* monoclinic ZrO2 [P21/c], Mg on Zr's site next to interstitial F: PBE0 (remark: Mg_Zr–F_i(-1) can rearrange into a lower defect; Mg_Zr–F_i can rearrange into a lower defect) (-/3-) transition level above the valence band 2.52 eV
* Zn₂WO₄ [C2/c, No. 15], N_O defect, Wyckoff site 8f, x = 0.15, y = 0.29, z = 0.68: r2SCAN with HSE06 band edges (0/-) acceptor level above the valence band 0.02 eV
* anatase TiO₂ [I4₁/amd, No. 141], Hᵢ-Y_Ti: hybrid DFT (HSE06) (+/0) donor level above the valence band 0.86 eV, (+/0) donor level below the conduction band 2.79 eV
* β-V₂O₅ [P2₁/m, No. 11], Cl_O defect, Wyckoff position 2e at (0.68, 0.25, 0.0): hybrid DFT (HSE06) (remark: further charges may be stable) (+/0) donor level above the valence band 2.09 eV, (+/0) donor level below the conduction band 0.80 eV
* La₂Cu₂O₂TeS [P4mm, No. 99], N_O defect: hybrid DFT (HSE06) (0/-) acceptor level above the valence band 0.03 eV, (0/-) acceptor level below the conduction band 2.27 eV
* Ba2Si [Pnma], C on Si's site: r2SCAN with HSE06 band edges (remark: further charges may be stable) (2+/+) double donor level above the valence band 0.13 eV, (2+/+) double donor level below the conduction band 0.18 eV
* Ho₂Si₄CN₆ [P2₁/c, No. 14], V_C defect: DD-RSH-CAM (remark: further charges may be stable; 4f levels left out) (4+/2+) transition level above the valence band 0.77 eV, (4+/2+) transition level below the conduction band 4.24 eV, (2+/0) transition level above the valence band 2.67 eV, (2+/0) transition level below the conduction band 2.33 eV, (0/-) acceptor level above the valence band 3.78 eV, (0/-) acceptor level below the conduction band 1.23 eV
* NaZnP [P4/nmm], interstitial Na: hybrid DFT (HSE06) (+/0) donor level above the valence band 1.75 eV, (+/0) donor level below the conduction band 0.02 eV